We ran vdW-DF-C09 on the Ba_Sr defect in SrGa₂ (strontium digallide) (P6/mmm) (on 1 of 8 sublattice sites) and found that its density of states within about 0.4 eV of the Fermi energy is 0.426 states/eV per atom. When the (110) ScTaFe surface (Fmmm) (6.8 Å thin film) is calculated with PBE (remark: doubtful), the workfunction is 3.78 eV.